Calculated properties

Na6Ag7 [R-3m] by r2SCAN, at 300 K with vibrations => mean atomic volume at T = 300 K (r²SCAN, lattice vibrations included) 22.52 Å³/atom
Ga2Co3Mn3 [R3m, rhombohedral] by r2SCAN, at 300 K with vibrations => mean atomic volume at T = 300 K (r²SCAN, lattice vibrations included) 12.30 Å³/atom
VP2 [C2/m] by r2SCAN, at 300 K with vibrations => mean atomic volume at T = 300 K (r²SCAN, lattice vibrations included) 13.75 Å³/atom
BeOsW [Ima2, orthorhombic] by r2SCAN, at 300 K with vibrations => mean atomic volume at T = 300 K (r²SCAN, lattice vibrations included) 12.37 Å³/atom